Calculated properties

Compound	System	Method	Remark	Result
H-terminated Si(100)-(2×1) (one H per dimer atom)	band of the symmetric C-H stretch of CH3 bonded to N (one mode per cell) at the reacting site after the step Si-H* + Hf(NEtMe)4 → Si-NEtMe* + HfH(NEtMe)3, cell covering 1.2 square nanometres	rev-vdW-DF2	the product may have lower forms	mean bond distance of the stretching bonds 1.110 angstrom
Ge(110) with adsorbed H covering the rest of the surface	band of the Ge-H stretch of GeH bonded to three Ge (one mode per cell) at the reacting site before the step PH3(g) → PH2* + H* (at two bonded surface atoms (bare Ge and bare Ge)), cell covering 1.4 square nanometres	r2SCAN+rVV10	-	mean bond distance of the stretching bonds 1.550 angstrom; axial component of the bond's Cartesian interatomic force constant 14.3 eV/Å²
(101) surface of α-cristobalite SiO2 with 4.9 Q³ silanols/nm²	band of the Si-O stretch of OH bonded to Hf and Si (mixed with the motion of the slab's own bonds; one mode per cell) at the reacting site before the step Hf-O-H* + SiH3(NiPr2) → Hf-O-SiH3* + HNiPr2 (earlier: HfCl4 binds at O-H and loses Cl as HCl, then H2O replaces the grafted group's Cl with OH, releasing HCl (three times)), cell covering 1.6 square nanometres	PBEsol	-	mean bond distance of the stretching bonds 1.679 angstrom
β-Si3N4(0001) with 6.0 F and 6.0 NH per nm²	band of the Si-F stretch of F bonded to Si (mixed with the motion of the slab's own bonds; 9 modes per cell), 1.5 nm² cell	PBEsol	-	mean bond distance of the stretching bonds 1.608 angstrom